DFT results

[r2SCAN] LaGaSc₂O₆ in R3, Hᵢ⁰ defect, 40-atom supercell: total spin magnetic moment of the cell = 1 Bohr magnetons, highest spin magnetic moment among all atomic sites = 0.144 Bohr magnetons
[PBEsol] InAl₂As₃ in P3m1, Si_Al defect (site 2 of 2), 1 in every 8 substituted (remark: doubtful): total spin magnetic moment of the cell = 0.443 Bohr magnetons, highest spin magnetic moment among all atomic sites = 0.062 Bohr magnetons
[PBE] Co₂AlO₄ in Imma, Zn_Co defect (4-fold site), 1 in every 8 substituted: total spin magnetic moment of the cell = 3.003 Bohr magnetons, highest spin magnetic moment among all atomic sites = 2.457 Bohr magnetons
[PBE] BaSrTi₂O₆ in Cm, K_Ba defect, 1 in every 4 substituted (remark: doubtful): total spin magnetic moment of the cell = 0.415 Bohr magnetons, highest spin magnetic moment among all atomic sites = 0.032 Bohr magnetons